DFT results

CuAl2 in I4/mcm, No. 140, freestanding 3.11-nm-thick (110)-oriented thin film, 29 atomic layers, Al termination on both faces, as-cut d12 = 1.35 Å to the subsurface Al layer, ordered F overlayer on the top face, coverage 4.9 atoms nm⁻² | RPBE on rescaled r²SCAN geometries (remark: not checked against measurements) | [E(slab + n F) − E(slab) − (n/2) E(F2)]/n without ZPE: -4.35 eV